near-interfacial oxygen vacancy in the HfO₂/GaN(0001) system, depth 3.5 Å in a-HfO₂ from interface 2 with the N face (0001̄) of GaN, site with 4 Hf neighbours / HSE (remark: one site in one model; one charge is only metastable; the glass itself may hold the carrier; includes a wider rearrangement of the stack; a nearby site is lower; a lower state of another sort isn't counted; not converged with the cell's size; a lower structure may be missing; this method missed its lab check; includes rebonding) / ΔQ (+2/0) 30.0 amu^½ Å
decomposition of CH₃CH₂I* to C₂H₅* + I* over Ir(111) in the presence of coadsorbed cyclopentadienyl (Cp) at 1.9 nm⁻², cell cross-section 1.61 nm^2 / harmonic transition-state theory on optB88-vdW//rev-vdW-DF2 (remark: the same calculation in rev-vdW-DF2 missed its lab check on clean surfaces' barriers; the layer has a lower arrangement that the search missed; any barrier to entering the layer is left out; further bonds break past the saddle) / decadic logarithm of the reactive sticking coefficient at 300 °C in the absence of blocking by the layer 0.0
an N vacancy near the interface of Al2O3 on Al0.25Ga0.75N(0001), 6.1 Å into the Al0.25Ga0.75N from interface 2, the N face, (000-1), of Al0.25Ga0.75N against Al2O3, total charge +1, reaction: the N vacancy + H2 → 2 H on its cations / r²SCAN (remark: one path at one site in one model; the H2 is bound to the site; the start was held apart, and is no minimum; not checked against measurements) / reaction energy ΔEr (EFS − EIS) -1.85 eV
rhombohedral LaAlO3 (R-3c), Ru on La's site / r²SCAN with HSE06 band edges (remark: less sure for a partly filled d or f shell; r2SCAN misplaces the host's 4f levels; the host's gap may be too narrow) / (3+/+) charge transition level above the VBM 1.07 eV / (3+/+) charge transition level below the CBM 4.25 eV / (+/0) charge transition level above the VBM 1.95 eV / (+/0) charge transition level below the CBM 3.37 eV / (0/-) charge transition level above the VBM 2.76 eV / (0/-) charge transition level below the CBM 2.56 eV